Simulation summary

diamond-cubic Ge by DFT-LDA → DOS near E$_F$ (about ±0.4 eV) 0.045 states/eV per atom
RhCu2In (Cmmm) by r2SCAN meta-GGA → DOS near E$_F$ (about ±0.4 eV) 0.272 states/eV per atom
WMoSi4 (P4/mmm) by r2SCAN+rVV10 → DOS near E$_F$ (about ±0.4 eV) 0.098 states/eV per atom
Hf$_2$ZrPd$_3$Zn$_6$ (Imm2, #44) by r2SCAN+rVV10 → DOS near E$_F$ (about ±0.4 eV) 0.391 states/eV per atom
LaIn$_2$ (Imma, #74) by DFT (PBEsol) (remark: doubtful: the average over energy may be far from the value at the Fermi level itself, and can even change the other way) → DOS near E$_F$ (about ±0.4 eV) 0.669 states/eV per atom
TaMoIr$_{10}$ (C2/m, #12) by AM05+SOC → DOS near E$_F$ (about ±0.4 eV) 0.694 states/eV per atom
PtSi$_2$ (Pnnm, #58) by DFT (PBEsol) → DOS near E$_F$ (about ±0.4 eV) 0.325 states/eV per atom, highest phonon frequency at q = 0 for the cell used in the calculation 444.1 cm-1
TaGaCo$_2$ (I4/mmm, #139) by PBEsol+SOC → DOS near E$_F$ (about ±0.4 eV) 0.557 states/eV per atom, largest local magnetic moment (spin contribution) 0.961 μB, magnitude of the largest atomic orbital magnetic moment 0.057 μB
Al$_5$N$_4$P (Imm2, #44) by r2SCAN meta-GGA → DOS near E$_F$ (about ±0.4 eV) 0.038 states/eV per atom
AgCuAlIn$_3$ (I2$_1$2$_1$2$_1$, #24) by r2SCAN meta-GGA → DOS near E$_F$ (about ±0.4 eV) 0.320 states/eV per atom, highest phonon frequency at q = 0 for the cell used in the calculation 219.0 cm-1, alloy formation enthalpy from the P4/mmm parent compounds AgCuIn$_4$ and AgCuAl$_4$ 41.06 meV/atom
RhCo$_2$Al$_3$ (P4/mmm, #123) by PBEsol+SOC → DOS near E$_F$ (about ±0.4 eV) 0.423 states/eV per atom, largest local magnetic moment (spin contribution) 0.131 μB, magnitude of the largest atomic orbital magnetic moment 0.006 μB
HfZrNiGa$_3$ (R3m, #160) by DFT (PBEsol) → DOS near E$_F$ (about ±0.4 eV) 0.776 states/eV per atom, highest phonon frequency at q = 0 for the cell used in the calculation 302.4 cm-1, alloy formation enthalpy from the R$\bar{3}$m parent compounds Hf$_2$NiGa$_3$ and Zr$_2$NiGa$_3$ 1.415 meV/atom
Sc2Li (P21/m) by r2SCAN+D3(BJ) → DOS near E$_F$ (about ±0.4 eV) 1.243 states/eV per atom
Hf1 S1 Sn1 Te3 (P-1, No. 2) by r2SCAN meta-GGA → DOS near E$_F$ (about ±0.4 eV) 0.369 states/eV per atom
MoAl$_5$ (P6$_3$22, #182) by SCAN+rVV10 → DOS near E$_F$ (about ±0.4 eV) 0.189 states/eV per atom
Fe2Al (I4/mmm) by HSE06 hybrid DFT (remark: doubtful: it relaxed to a cell whose proportions differ from the given one's by over 8%) → DOS near E$_F$ (about ±0.4 eV) 0.262 states/eV per atom, spin polarization near E$_F$ -14.70 %, largest local magnetic moment (spin contribution) 2.962 μB
Hf2TaTi3N6 (R32) by r2SCAN-L → DOS near E$_F$ (about ±0.4 eV) 0.374 states/eV per atom
Ba4ZnCd (Cmmm) by r2SCAN+SOC → DOS near E$_F$ (about ±0.4 eV) 0.957 states/eV per atom
ZnHg$_5$Te$_6$ (I222, #23) by r2SCAN meta-GGA → DOS near E$_F$ (about ±0.4 eV) 0.071 states/eV per atom
Co$_6$Zn$_3$Si$_2$Ge (Cmmm, #65) by DFT (PBEsol) → DOS near E$_F$ (about ±0.4 eV) 0.549 states/eV per atom
SrPdFeGe2 (F222) by r2SCAN meta-GGA → DOS near E$_F$ (about ±0.4 eV) 0.580 states/eV per atom, spin polarization near E$_F$ -25.14 %, largest local magnetic moment (spin contribution) 3.014 μB
Sc6NiRu2Ir3 (C2/m) by r2SCAN+SOC → DOS near E$_F$ (about ±0.4 eV) 0.334 states/eV per atom
Co$_2$Ni$_3$Ru$_3$ (Immm, #71) by HSE06 hybrid DFT → DOS near E$_F$ (about ±0.4 eV) 0.429 states/eV per atom, spin polarization near E$_F$ -41.26 %, largest local magnetic moment (spin contribution) 2.157 μB
ordered Hf$_3$Mo$_{0.5}$W$_{0.5}$Co$_2$ (I4/mmm, #139) by BEEF-vdW → DOS near E$_F$ (about ±0.4 eV) 0.884 states/eV per atom, shear modulus (VRH average) 59.00 GPa, polycrystalline Young's modulus (Hill) 157.9 GPa, elastic modulus C$_{11}$ 257.1 GPa, elastic modulus C$_{12}$ 131.2 GPa, elastic modulus C$_{13}$ 105.7 GPa
Si4GeC3 (P-43m) by DFT (PBEsol) → DOS near E$_F$ (about ±0.4 eV) 0.180 states/eV per atom, highest phonon frequency at q = 0 for the cell used in the calculation 651.5 cm-1, alloy formation enthalpy from the F$\bar{4}$3m parent compounds SiC and SiGe 389.3 meV/atom
Au3BiSe4 (I-42m) by r2SCAN meta-GGA → DOS near E$_F$ (about ±0.4 eV) 0.571 states/eV per atom, highest phonon frequency at q = 0 for the cell used in the calculation 167.7 cm-1
Sr$_2$LaHfO$_6$ (C2/m, #12) by r2SCAN meta-GGA → DOS near E$_F$ (about ±0.4 eV) 0.948 states/eV per atom, highest phonon frequency at q = 0 for the cell used in the calculation 687.3 cm-1
Pd10ZnHg (C2/m) by HISS → DOS near E$_F$ (about ±0.4 eV) 0.688 states/eV per atom, alloy formation enthalpy from the C2/m parent compounds Pd$_5$Zn and Pd$_5$Hg -0.172 meV/atom
ZrRu$_6$Si$_4$ (P$\bar{6}$m2, #187) by AM05 → DOS near E$_F$ (about ±0.4 eV) 0.849 states/eV per atom
Nb4S3Se5 (P3m1), -2.4% uniaxial strain along [1-100] by HISS → DOS near E$_F$ (about ±0.4 eV) 0.590 states/eV per atom
Ti$_2$BiAs$_3$ (Fmm2, #42) by HISS → DOS near E$_F$ (about ±0.4 eV) 0.165 states/eV per atom
Ta$_3$AlC$_2$ MAX phase, at 16 GPa by HSE06 hybrid DFT → DOS near E$_F$ (about ±0.4 eV) 0.101 states/eV per atom